{"formula": "gaseous CoH(iPr-amd)", "case": "name: (N,N'-diisopropylacetamidinato)hydridocobalt", "xc": "r²SCAN-D4//ωB97X-D3(BJ)", "remark": "not checked against measurements; the double hybrid and the other functionals disagree", "E(neutral) − E(anion) with both at the neutral equilibrium geometry [eV]": 0.74}
{"formula": "gaseous Cr(CO)4(SMe2)", "case": "name: tetracarbonyl(dimethyl sulfide)chromium", "xc": "PBE0-D3(BJ)//ωB97X-D3(BJ)", "remark": "not checked against measurements", "E(neutral) − E(anion) with both at the neutral equilibrium geometry [eV]": 1.19, "AEA [eV]": 1.42, "anion vertical detachment energy [eV]": 1.75}